Computed values

- surface reaction CCO_ads → C2_ads + O_ads on single-crystal Pt(111): rev-vdW-DF2 (remark: not checked against measurements) ΔE$_{r}$ (each adsorbed species calculated separately) 2.33 eV
- alpha-Al$_{2}$O$_{3}$ (space group R$\bar{3}$c), palladium replacing aluminum (Pd$_{Al}$), total spin moment of 1 μB in the 0 charge state and 2 μB in the -1 charge state: HISS (remark: from an extrapolated curve; such barriers missed their lab check, and real ones can be far lower) height of the crossing point above the initial-state minimum in the configuration coordinate diagram, hole capture at q = -1 1.20 eV
- a-Ta$_{2}$O$_{5}$, one H2O molecule, at the bottleneck of one simulation cell, within a ring of 6 Ta and 6 O, centered 2.34 Å from the nearest atom of the unperturbed glass, shortest contact H···O 1.69 Å: r²SCAN on r²SCAN+rVV10 geometries (remark: not checked against measurements; a learned potential made the glass; for the intact gas, which may also react with the glass) E$_{TS}$ − E$_{gas}$ for permeation (TS: highest point of the easiest path through the glass, gas: free-gas reference state) 0.13 eV, E$_{TS}$ − E$_{min}$ for diffusion (TS: highest point of the easiest path through the glass, min: lowest-energy site) 1.22 eV
- free-standing GeO$_{2}$(101) thin film (rutile, P42/mnm, 4 cation layers), without adsorbed species: r²SCAN+rVV10 (remark: not checked against measurements) cation layer 1 effective coordination number (layers numbered from the surface, mean of top and bottom) 4.1, cation layer 2 effective coordination number (layers numbered from the surface, mean of top and bottom) 6.0
- α-cristobalite SiO$_{2}$(101) surface with 4.9 single silanol groups per nm², W atom (in F4HW; bonded to H and 4 F, and to 2 O of the surface) of the adsorbed product of the step O-WF5* + Si2H6 → O-WHF4* + SiH2(SiH3)F (earlier: WF6 binds at O-H and loses F as HF), adsorbate coverage of 0.61 per nm²: r²SCAN on r²SCAN+rVV10 geometries (remark: the product may have lower forms) Bader effective charge of tungsten in the ground state 3.06 e
- amorphous InGaZnO4 of low density (4.75 g/cm³), O atom (bonded to 2 In and 1 Ga; 2.71 Å from the defect) at an O vacancy (charge 0; the missing O was bonded to 2 In and 1 Ga; nearest metals In at 1.5 Å, Ga at 1.9 Å, Zn at 3.0 Å, In at 3.1 Å and Ga at 3.4 Å): r²SCAN (remark: not checked against measurements; a learned potential made the glass; includes a lasting rearrangement of the glass; with the core hole its sign may differ) O 1s binding energy shift in the initial-state approximation, relative to the O mean in the pristine film -0.10 eV, ΔE$_{B}$(O 1s, initial state) with respect to the same site in the defect-free cell 0.01 eV
- hydroxylated MgO(111), with 13.1 bridging OH per nm², after adsorbing 6.6 HF per nm², 0.92 nm² cell: HSE06//r²SCAN+rVV10 (remark: a rebuilt layer, which a real surface needn't reach) shift of the vacuum level from the unmodified surface, relative to the potential deep in the slab 2.20 eV
- adsorbed N$_{2}$ on the hydroxylated ($\bar{1}$11) surface of monoclinic HfO$_{2}$, with 2.3 terminal and 2.3 bridging OH groups per nm², intact molecule, surface coverage 0.76 nm^-2: rev-vdW-DF2//r²SCAN+rVV10 (remark: not checked against measurements) binding energy to the surface (negative if bound) -0.30 eV
- bare W(110) surface, reaction Mo(PhEt)2 → C16H19Mo* + H* (by C-H scission; Mo(PhEt)2 = bis(ethylbenzene)molybdenum) at a full inhibitor layer of butanethiol (bound by BuSH → C4H9* + S* + ½ H2; 2.7 per nm²), less one molecule per cell,, supercell area of 1.48 nm²: rev-vdW-DF2//r²SCAN+rVV10 (remark: not checked against measurements) activation barrier from the adsorbed state 0.42 eV
- Nb(CH3)2 adsorbed on Si-terminated NbSi2(10-12): rev-vdW-DF2 (remark: a bond is so stretched that an adsorbate may be little more than its pieces) adsorbate net charge from Bader charge analysis -0.23 e, work function change upon adsorption at one adsorbate per 1.53 nm² -0.63 eV, maximum harmonic vibrational wavenumber of the adsorbate 3030 cm^-1
- surface reaction CH$_{3}$NH$_{2}$_ads → CH$_{2}$NH$_{2}$_ads + H_ads on single-crystal Ru(0001): optB88-vdW//rev-vdW-DF2 (remark: the same calculation in rev-vdW-DF2 missed its lab check) E$_{TS}$ − E$_{IS}$, with the adsorbed reactant as initial state 0.82 eV, TS energy vs. gas-phase reactant -0.56 eV
- SiHMe3 adsorbed on bare Ge(100), with buckled dimers (p(2×2)), intact molecule, surface coverage 0.78 nm^-2: ωB97M-V//r²SCAN+rVV10 (remark: the same calculation in r2SCAN+rVV10 missed its lab check) binding energy to the surface (negative if bound) -0.81 eV